DFT results

Within PBEsol + Boltzmann transport with a constant relaxation time, C15 Pd₂Sr (cell and coordinates from the r²SCAN meta-GGA) (remark: the same calculation in r2SCAN missed its lab check on Hall coefficients for a constant mean free path; the mean Hall coefficient's sign depends on the scattering that is assumed) is found to have an ordinary low-field Hall coefficient RH at 295 K (negative for electrons) of 0.074 ×10⁻¹⁰ m³/C.
ThCr2Si2-type BaRh2As2 in I4/mmm (r2SCAN structure) was studied in PBEsol + Boltzmann transport with a constant mean free path (remark: the same calculation in r2SCAN missed its lab check; the mean Hall coefficient's sign depends on the scattering that is assumed), where its low-field Hall coefficient R0 for H ∥ a at T = 295 K equals -0.654 ×10⁻¹⁰ m³/C, its ordinary Hall coefficient R0 in the low-field limit (T = 295 K, H ∥ c, negative for electrons) equals -0.776 ×10⁻¹⁰ m³/C and its direction-averaged initial slope dρ_H/dB of the ordinary Hall resistivity at 295 K (negative if electron-like) equals -0.695 ×10⁻¹⁰ m³/C.
AsCaPt in I4₁md (cell and coordinates from the r²SCAN meta-GGA) was studied in r2SCAN + Boltzmann transport with a constant mean free path (remark: this method missed its lab check; a component's sign depends on the scattering that is assumed; so anisotropic that a polycrystal's value can lie far from the mean), where its low-field Hall coefficient R0 for H ∥ a at T = 295 K equals 4.58 ×10⁻¹⁰ m³/C, its ordinary Hall coefficient R0 in the low-field limit (T = 295 K, H ∥ c, negative for electrons) equals 1.39 ×10⁻¹⁰ m³/C and its direction-averaged initial slope dρ_H/dB of the ordinary Hall resistivity at 295 K (negative if electron-like) equals 3.52 ×10⁻¹⁰ m³/C.
Within r2SCAN + Boltzmann transport with a constant relaxation time, Hf2SnC MAX phase in P63/mmc (r2SCAN structure) (remark: this method missed its lab check on Hall coefficients for a constant mean free path) is found to have a low-field Hall coefficient R0 for H ∥ a at T = 295 K of -2.99 ×10⁻¹⁰ m³/C, an ordinary Hall coefficient R0 in the low-field limit (T = 295 K, H ∥ c, negative for electrons) of -0.905 ×10⁻¹⁰ m³/C and a direction-averaged initial slope dρ_H/dB of the ordinary Hall resistivity at 295 K (negative if electron-like) of -2.29 ×10⁻¹⁰ m³/C.
MnP-type AsMo (crystal structure from r2SCAN, cell edges b, a, c in order of increasing length) was studied in r2SCAN + Boltzmann transport with a constant relaxation time (remark: this method missed its lab check on Hall coefficients for a constant mean free path), where its low-field Hall coefficient R0 for H ∥ a at T = 295 K equals -2.17 ×10⁻¹⁰ m³/C, its ordinary RH (B ∥ b, B → 0, 295 K) equals -4.74 ×10⁻¹⁰ m³/C, its ordinary Hall coefficient R0 in the low-field limit (T = 295 K, H ∥ c, negative for electrons) equals 3.01 ×10⁻¹⁰ m³/C and its direction-averaged initial slope dρ_H/dB of the ordinary Hall resistivity at 295 K (negative if electron-like) equals -1.30 ×10⁻¹⁰ m³/C.
Within LAK + Boltzmann transport with a constant relaxation time, HPd in Fm-3m (cell and coordinates from the r²SCAN meta-GGA) (remark: the same calculation in r2SCAN missed its lab check on Hall coefficients for a constant mean free path; the lattice has imaginary phonons at 295 K in one or more functionals) is found to have an ordinary low-field Hall coefficient RH at 295 K (negative for electrons) of -0.689 ×10⁻¹⁰ m³/C.
HfRhSn in P-62c (cell and coordinates from the r²SCAN meta-GGA) was studied in LAK + Boltzmann transport with a constant mean free path (remark: the same calculation in r2SCAN missed its lab check; so anisotropic that a polycrystal's value can lie far from the mean), where its low-field Hall coefficient R0 for H ∥ a at T = 295 K equals -3.63 ×10⁻¹⁰ m³/C, its ordinary Hall coefficient R0 in the low-field limit (T = 295 K, H ∥ c, negative for electrons) equals -32.5 ×10⁻¹⁰ m³/C and its direction-averaged initial slope dρ_H/dB of the ordinary Hall resistivity at 295 K (negative if electron-like) equals -13.2 ×10⁻¹⁰ m³/C.
B₂Ni₂Y in C2/c (r2SCAN-optimized geometry with lattice parameters b < c < a) was studied in HSE06 + Boltzmann transport with a constant mean free path (remark: the same calculation in r2SCAN missed its lab check; so anisotropic that a polycrystal's value can lie far from the mean), where its direction-averaged initial slope dρ_H/dB of the ordinary Hall resistivity at 295 K (negative if electron-like) equals 0.512 ×10⁻¹⁰ m³/C.
LaBi in Fm-3m was studied in RPBE + Boltzmann transport with electron-phonon scattering (remark: the same calculation in r2SCAN missed its lab check on Hall coefficients for a constant mean free path; without dispersion, so weakly bound layers or chains may lie too far apart; the functionals disagree on the Hall coefficient's sign), where its ordinary low-field Hall coefficient RH at 295 K (negative for electrons) equals -31.6 ×10⁻¹⁰ m³/C and its μ_Hall (T = 295 K, e-ph scattering only) equals 42 cm2/V·s.
LiIrB in Fddd (r2SCAN structure, axes a < b < c) was studied in HSE06 + Boltzmann transport with a constant mean free path (remark: the same calculation in r2SCAN missed its lab check), where its low-field Hall coefficient R0 for H ∥ a at T = 295 K equals 17.5 ×10⁻¹⁰ m³/C, its ordinary RH (B ∥ b, B → 0, 295 K) equals 19.1 ×10⁻¹⁰ m³/C, its ordinary Hall coefficient R0 in the low-field limit (T = 295 K, H ∥ c, negative for electrons) equals -30.7 ×10⁻¹⁰ m³/C and its direction-averaged initial slope dρ_H/dB of the ordinary Hall resistivity at 295 K (negative if electron-like) equals 1.97 ×10⁻¹⁰ m³/C.
LaPd₃S₄ in Pm-3n (cell and coordinates from the r²SCAN meta-GGA) was studied in r2SCAN + Boltzmann transport with a constant mean free path (remark: this method missed its lab check; the mean Hall coefficient's sign depends on the scattering that is assumed; the bands' parts of the mean Hall coefficient nearly cancel, so unequal scattering could change even its sign), where its ordinary low-field Hall coefficient RH at 295 K (negative for electrons) equals 2.58 ×10⁻¹⁰ m³/C.
CaGeHNi in P4/nmm (cell and coordinates from the r²SCAN meta-GGA) was studied in r2SCAN + Boltzmann transport with a constant mean free path (remark: this method missed its lab check; so anisotropic that a polycrystal's value can lie far from the mean), where its low-field Hall coefficient R0 for H ∥ a at T = 295 K equals 5.34 ×10⁻¹⁰ m³/C, its ordinary Hall coefficient R0 in the low-field limit (T = 295 K, H ∥ c, negative for electrons) equals -0.806 ×10⁻¹⁰ m³/C and its direction-averaged initial slope dρ_H/dB of the ordinary Hall resistivity at 295 K (negative if electron-like) equals 3.29 ×10⁻¹⁰ m³/C.